Simulation summary

GGA-PBEsol gives the (11-20) surface of wurtzite CdTe [P63mc] (6.9 Å film) an electron affinity of 3.65 eV. In the lab, CdTe (zinc blende, F-43m) shows an electron affinity of 4.3 eV.
MACE-MPA-0 (machine-learned potential) predicts that a 2D sheet of ordered AlTe0.5S0.5 has an in-plane ⟨Y_2D⟩ of 47.75 N/m.